Crystal & Space group & Method & Remark & Result \\
\hline
tetragonal Mg2LiGaS4 (magnesium lithium gallium sulfide) & I-42m & PET-MAD-S 1.6 (machine-learned potential) & - & shear modulus (Hill average) 20.90 GPa; Young's modulus (Hill average) 55.15 GPa; elastic constant C11 66.79 GPa; elastic constant C12 39.06 GPa; elastic constant C13 44.79 GPa; elastic constant C33 67.75 GPa \\
tetragonal ordered Cd0.5Hg0.5Se & I-42d & r2SCAN & - & shear modulus (Hill average) 14.36 GPa; Young's modulus (Hill average) 39.38 GPa; elastic constant C11 61.37 GPa; elastic constant C12 45.65 GPa; elastic constant C13 45.78 GPa \\
LiScCuAl & F-43m & MACE-MPA-0 (machine-learned potential) & - & shear modulus (Hill average) 61.31 GPa; Young's modulus (Hill average) 144.2 GPa; elastic constant C11 134.6 GPa; elastic constant C12 43.88 GPa; elastic constant C44 75.01 GPa; Poisson's ratio (Hill average) 0.176 \\
trigonal InGa3Te2S2 & P3m1 & PET-OMat-S+D3(BJ) (machine-learned potential) & - & shear modulus (Hill average) 6.34 GPa; Young's modulus (Hill average) 17.58 GPa; elastic constant C11 57.77 GPa; elastic constant C12 24.53 GPa; elastic constant C13 12.44 GPa; elastic constant C33 33.01 GPa \\
tetragonal Au-In-Sn compound AuInSn2 & P4/mmm & N12 & - & shear modulus (Hill average) 13.39 GPa; Young's modulus (Hill average) 37.33 GPa; elastic constant C11 75.60 GPa; elastic constant C12 50.27 GPa; elastic constant C13 53.09 GPa; elastic constant C33 64.10 GPa \\
trigonal B6P2AsSb3 & P3m1 & PBEsol & - & shear modulus (Hill average) 100.9 GPa; Young's modulus (Hill average) 238.3 GPa; elastic constant C11 261.4 GPa; elastic constant C12 63.07 GPa; elastic constant C13 41.31 GPa; elastic constant C33 307.8 GPa \\
TaNb3C2Sb2 & P3m1 & PET-OMat-S (machine-learned potential) & - & shear modulus (Hill average) 81.77 GPa; Young's modulus (Hill average) 211.6 GPa; elastic constant C11 264.3 GPa; elastic constant C12 111.7 GPa; elastic constant C13 131.2 GPa; elastic constant C33 265.0 GPa \\
trigonal Ru3Sb2 (ruthenium antimonide) & P-3m1 & MACE-MPA-0 (machine-learned potential) & - & shear modulus (Hill average) 71.80 GPa; Young's modulus (Hill average) 188.5 GPa; elastic constant C11 284.3 GPa; elastic constant C12 124.1 GPa; elastic constant C13 115.5 GPa; elastic constant C33 239.9 GPa \\
cubic Sr2AgAs (strontium silver arsenide) & Fm-3m & PBEsol & - & shear modulus (Hill average) 27.73 GPa; Young's modulus (Hill average) 68.33 GPa; elastic constant C11 89.79 GPa; elastic constant C12 18.84 GPa; elastic constant C44 23.51 GPa; Poisson's ratio (Hill average) 0.232 \\
tetragonal CsLiS (cesium lithium sulfide) & P4/nmm & PBEsol & - & shear modulus (Hill average) 15.15 GPa; Young's modulus (Hill average) 37.13 GPa; elastic constant C11 47.23 GPa; elastic constant C12 12.04 GPa; elastic constant C13 15.90 GPa \\
TiMo2Pt & Ama2 & PET-MAD-S 1.6 (machine-learned potential) & - & shear modulus (Hill average) 79.70 GPa; Young's modulus (Hill average) 212.2 GPa; Poisson's ratio (Hill average) 0.331; longitudinal speed of sound in a polycrystal 5.215 km/s; transverse speed of sound in a polycrystal 2.619 km/s; elastic Debye temperature 350.5 K \\
rhombohedral RbCa2O6At & R-3 & PET-MAD-S 1.6 (machine-learned potential) & - & shear modulus (Hill average) 27.77 GPa; Young's modulus (Hill average) 71.80 GPa; elastic constant C11 107.2 GPa; elastic constant C12 48.50 GPa; elastic constant C13 26.10 GPa; elastic constant C33 106.0 GPa \\
Ti2GaSb3 & P-4m2 & PET-OMAD-S (machine-learned potential) & - & shear modulus (Hill average) 65.48 GPa; Young's modulus (Hill average) 160.2 GPa; elastic constant C11 155.0 GPa; elastic constant C12 77.61 GPa; elastic constant C13 53.69 GPa; elastic constant C33 190.2 GPa \\
cubic Sc-Rh-Ni-Hg compound ScRhNiHg & F-43m & PET-OMat-S (machine-learned potential) & - & shear modulus (Hill average) 20.33 GPa; Young's modulus (Hill average) 58.00 GPa; elastic constant C11 134.8 GPa; elastic constant C12 130.9 GPa; elastic constant C44 58.75 GPa; Poisson's ratio (Hill average) 0.427 \\
monoclinic CdZn2HgSeTe3 & Cm & PBEsol & - & shear modulus (Hill average) 18.42 GPa; Young's modulus (Hill average) 48.97 GPa; highest zone-centre vibration of the computed cell 185.4 cm⁻¹; energy of mixing from CdHg3SeTe3 and CdZn3SeTe3 in the R3m structure 4.229 meV/atom; Poisson's ratio (Hill average) 0.329; longitudinal speed of sound in a polycrystal 3.369 km/s \\
orthorhombic In3PAsSb & Imm2 & PET-MAD-S 1.6 (machine-learned potential) & - & shear modulus (Hill average) 25.24 GPa; Young's modulus (Hill average) 65.51 GPa; Poisson's ratio (Hill average) 0.298; Vickers hardness (empirical estimate) 3.812 GPa; longitudinal speed of sound in a polycrystal 4.040 km/s; transverse speed of sound in a polycrystal 2.169 km/s \\
orthorhombic Rh-In-Sn compound RhInSn & Ima2 & MACE-MPA-0 (machine-learned potential) & - & shear modulus (Hill average) 41.40 GPa; Young's modulus (Hill average) 107.8 GPa; highest zone-centre vibration of the computed cell 164.1 cm⁻¹; energy of mixing from RhSn2 and RhIn2 in the I4/mcm structure 13.48 meV/atom; Poisson's ratio (Hill average) 0.301; longitudinal speed of sound in a polycrystal 3.963 km/s \\
CrAu5 & P4/mmm & MACE-MPA-0 (machine-learned potential) & not the ground state & shear modulus (Hill average) 21.61 GPa; Young's modulus (Hill average) 61.35 GPa; elastic constant C11 142.3 GPa; elastic constant C12 110.6 GPa; elastic constant C13 125.1 GPa; elastic constant C33 143.3 GPa \\
tetragonal Ca-Cu-Ag compound CaCu2Ag2 & I4/mmm & PET-OMat-S (machine-learned potential) & - & shear modulus (Hill average) 16.64 GPa; Young's modulus (Hill average) 46.09 GPa; elastic constant C11 73.59 GPa; elastic constant C12 57.03 GPa; elastic constant C13 63.37 GPa; elastic constant C33 98.10 GPa \\
rhombohedral Sc3In3TiSe8 (scandium indium titanium selenide) & R-3m & PBEsol & - & shear modulus (Hill average) 28.18 GPa; Young's modulus (Hill average) 68.51 GPa; elastic constant C11 85.77 GPa; elastic constant C12 21.60 GPa; elastic constant C13 20.73 GPa; elastic constant C33 66.11 GPa \\
trigonal K2ThBr6 (potassium thorium bromide) & P-31m & rVV10 & - & shear modulus (Hill average) 3.65 GPa; Young's modulus (Hill average) 9.79 GPa; elastic constant C11 20.09 GPa; elastic constant C12 9.18 GPa; elastic constant C13 5.03 GPa; elastic constant C33 15.35 GPa \\
cubic Sc-Pt-Ni-Sn compound ScPtNiSn & F-43m & PET-OMat-S (machine-learned potential) & - & shear modulus (Hill average) 20.25 GPa; Young's modulus (Hill average) 57.81 GPa; elastic constant C11 138.3 GPa; elastic constant C12 130.5 GPa; elastic constant C44 50.21 GPa; Poisson's ratio (Hill average) 0.428 \\
RbTlO2 & R3m & PBEsol & - & shear modulus (Hill average) 26.81 GPa; Young's modulus (Hill average) 72.13 GPa; elastic constant C11 129.0 GPa; elastic constant C12 70.15 GPa; elastic constant C13 36.99 GPa \\
orthorhombic Cu2HgSiSe2S2 & Fmm2 & PET-MAD-S 1.6 (machine-learned potential) & - & shear modulus (Hill average) 26.05 GPa; Young's modulus (Hill average) 69.06 GPa; highest zone-centre vibration of the computed cell 450.0 cm⁻¹; energy of mixing from Cu2HgSiS4 and Cu2HgSiSe4 in the I-42m structure 6.912 meV/atom; Poisson's ratio (Hill average) 0.325; longitudinal speed of sound in a polycrystal 4.184 km/s \\